1. GaN, (Mg(Ga) + v(N)) complex, net spin moment: 0 μB for charge +2, 1 μB for charge +1: HSE06 (remark: one charge is never the lowest (negative U); such barriers missed their lab check, and real ones can be far lower) Marcus capture barrier (electron capture at charge +2) 0.58 eV, classical capture barrier from the configuration-coordinate curves (hole capture at charge +1) 0.00 eV, Marcus capture barrier (hole capture at charge +1) 0.00 eV
2. interstitial C near the interface of SiO2 on the polar faces of 4H-SiC (model 3), 1.9 Å into the 4H-SiC from interface 1, the Si face, (0001), of 4H-SiC against SiO2, bonded to 1 C + 2 Si at charge +2, bonded to 4 Si at charge -2: HSE06 (remark: one site in one model; its depth differs with its charge; this method missed its lab check) vertical level above valence band of 4H-SiC (charge +2 to +1) 1.13 eV, relaxation energy after the vertical transition (charge +2 to +1) 0.51 eV, vertical level above valence band of 4H-SiC (charge +1 to +2) 0.14 eV, relaxation energy after the vertical transition (charge +1 to +2) 0.49 eV, mass-weighted displacement ΔQ between the charge states (+2/+1) 1.0 amu^½ Å
3. exchange reaction SiBr4(g) + BCl3(g) → SiBr3Cl(g) + BBrCl2(g): ωB97M-V//ωB97X-D3(BJ) (remark: not checked against measurements) reaction enthalpy at 298 K 5.9 kJ/mol, Gibbs energy of reaction at 100 °C and 1 bar -2.6 kJ/mol, Gibbs energy of reaction at 200 °C and 1 bar -5.1 kJ/mol, Gibbs energy of reaction at 300 °C and 1 bar -7.6 kJ/mol, Gibbs energy of reaction at 400 °C and 1 bar -10.2 kJ/mol
4. MgO, (Na(Mg) + v(Mg)) complex, charge -1, spin 1, about C2v symmetry, nucleus: O with 5 Mg at 2.02 to 2.07 Å, 3.08 Å from the atom with the most spin, mean of 2 alike: HSE06 net p spin on the atom (in its PAW sphere) 0.056 electrons
5. cubic CoSi2 (Fm-3m, no. 225), unsupported (100) film with a thickness of 1.24 nm, made, 9 atomic planes, Si termination on each side, ordered O adsorption on the top surface at 7.1 atoms nm⁻², [011] transport at 300 K: RPBE on rescaled r²SCAN geometries (remark: not checked against measurements) ballistic conductance per width 8.92 G₀/nm, ballistic conductance per cross-sectional area 0.550 ×10¹⁵ S/m², ratio to the bulk's ballistic conductance per area 0.703, ratio to the bulk's conductivity (at the same constant relaxation time) 0.488, share of the ballistic conductance in the majority spin channel 54 %, ratio to the clean film's ballistic conductance (along the same crystal direction) 0.657
6. isolated slab with 8 metal-atom layers built from bulk ferroelectric Pca21 HfO2 in the (011) orientation, c as polar axis, positive polar surface decorated with Cl⁻ and negative one with H⁺, areal density 1 per 37 Å² each: r²SCAN+rVV10 (remark: not checked against measurements; the bare film is only metastable; sensitive to the arrangement of H) change in ionisation energy from the bare film (from the bulk band edge, mean of both faces) 1.19 eV
7. a free-standing (110) film of 6 cation layers cut from rutile (P42/mnm) SnO2, 2×1 cell, bare, doped with 1 Zn for Sn and 1 O vacancy per 43 Å² cell, dopants in the middle layers: r²SCAN+rVV10 (remark: not checked against measurements) solution energy (taking up wurtzite ZnO and giving off rutile SnO2) 2.385 eV per Zn, magnitude of the change on doping in the vacuum-level step 0.00 eV
8. beta-Si3N4 (P63/m), Hf on Si's site next to a vacancy of N, on the N site with 3 Si neighbours at a mean 1.73 Å, net spin 0 μB at charge +1 and 1 μB at charge 0: HSE06 transition level above valence band (+1/0) 2.15 eV, transition level below conduction band (+1/0) 3.62 eV
9. O3 adsorbed at Ru(0001) with 3.1 nm⁻² of pre-adsorbed Me-amd, 1.59 nm² cell, Me-amd: N,N'-dimethylacetamidinate: rev-vdW-DF2 (remark: includes a transfer of charge that depends on the cell, and is probably overstated; an adsorbed state may be short-lived; only a state on top of the layer, and a chemisorbed one may have been missed; it may split as it lands) longest O-O bond length within the adsorbate 1.38 Å
10. bixbyite Y2O3, Al(Y) center, yttrium site having 6 oxygen neighbours, mean distance 2.28 Å, excess of spin-up over spin-down worth 2 μB at charge +2 and 1 μB at charge +1: HSE06 (remark: such values missed their lab check) effective phonon energy (charge +2, along the +2/+1 configuration coordinate) 32 meV, relaxation energy (charge +1, from the geometry of charge +2) 1.17 eV, Huang Rhys factor (charge +1, from the geometry of charge +2) 29, effective phonon energy (charge +1, along the +2/+1 configuration coordinate) 36 meV
11. pristine Mo(100) after an uptake of 10.1 S atoms nm⁻², recoil ejection of Mo from the surface, outward normal kick, Mo site with 9 Mo-Mo and 4 Mo-S bonds to the surface, 1.56 Å down from the uppermost atom, 0.79 nm² surface cell at 0 K: r²SCAN molecular dynamics (remark: not checked against measurements) outward kinetic energy left to the Mo once it has escaped (estimated after a recoil of 11.1 eV) 0.89 eV, outward kinetic energy left to the Mo once it has escaped (estimated after a recoil of 13.15 eV) 3.50 eV
12. m-ZrO2, Fe(Zr) center, charge -2, spin 2, about C1 symmetry, nucleus: O with 3 Zr at 2.09 to 2.21 Å and 1 Fe at 2.29 Å, 2.29 Å from the atom with the most spin: r²SCAN on HSE06 geometries quadrupole coupling eQVzz/h of ¹⁷O 0.51 MHz, net spin on the atom (in its Voronoi cell) 0.032 electrons
13. amorphous Si2N2O with surface densities of 1.7 NH2, 3.4 OH and 3.4 NH per nm², surface N atom (bonded to 2 Si, and to O of the adsorbate; 2.8 Å below the adsorbate-free surface's top heavy atom) beside adsorbed atomic O, adsorbate coverage of 0.85 per nm²: r²SCAN on r²SCAN+rVV10 geometries (remark: one small patch, and a learned potential made the glass; the surface is metastable, as it has a lower form; a bond of the surface opens) Bader charge of N (ground state) -1.37 e, Bader charge of N (with the core hole, counting its charge) -1.07 e
14. gaseous AlC19H38N3O in the saturated vapor over solid Al2(C17H32N3)2(OMe)2(Me)2 (C17H32N3 has SMILES CCN(CC)C(=NC1CCCCC1)[N-]C1CCCCC1), crystalline molecular solid, C2/c symmetry, primitive-cell Z = 2: rev-vdW-DF2 (remark: this method missed its lab check on differences between like compounds; melting and decomposition are ignored; this method overstates metal-organics' vapor pressures, on average over tenfold; this functional's sublimation energies depend on the pseudopotentials) mole fraction (at the temperature where the vapor pressure is 1 Torr) 1
15. the aqueous equilibrium [TaO(C2H4NO2)2(OH)(H2O)] ⇌ [TaO(C2H4NO2)2(OH)2]⁻ + H⁺, ligand, in any protonation state: glycinate: DLPNO-CCSD(T)/CBS//B3LYP-D4 plus ωB97M-V/SMD solvation with no outer waters and a literature proton hydration energy (remark: the same calculation in ωB97M-V/SMD missed its lab check; the method's mean absolute error on like measurements is 4.4 log units) pKa at 25 °C 10.0
16. reaction Rh(C2H4)2(acac)(g) + 16 H2O(g) → Rh(s) + 9 CO2(g) + 47/2 H2(g), acac: acetylacetonate: ωB97M-V with measured sublimation enthalpies (remark: this method missed its lab check) reaction enthalpy at 298 K 6.31 eV